TM predicts that TaTiW2 [P4/mmm] (1 + 1 superlattice) has a ΔHf of 0.01 eV/atom.

r²SCAN-L gives PbZr3 [P63/mmc] (remark: doubtful: it includes the strain energy of another functional's geometry) a ΔHf of -0.16 eV/atom.

PET-OMat-S (machine-learned potential) gives GaAlAg2S4 [P3m1] (superlattice with 3/3 periodicity) a ΔHf of -0.53 eV/atom.

r2SCAN gives GaInTa2Hf2 [P2/c] (superlattice with 2/2 periodicity) a ΔHf of -0.13 eV/atom.

PET-OMat-S (machine-learned potential) gives BiIn2CoLa [P4/mmm] a ΔHf of -0.37 eV/atom.

PET-OMAD-S (machine-learned potential) predicts that GaAlMgSe4 [P222] (superlattice with 3/3 periodicity) has a ΔHf of -0.84 eV/atom.

PET-OMat-S (machine-learned potential) gives ordered PbSi2.5Ge2.5 [Pm] (superlattice with 1/1 periodicity) a ΔHf of 0.18 eV/atom.

BEEF-vdW gives MoNbS4 [R3m] (superlattice with 1/1 periodicity) a ΔHf of -0.98 eV/atom.